Computed values

Rb2GaBrF4 (space group P4/mmm)
functional: HSE06 hybrid DFT
calculated band gap: 3.91 eV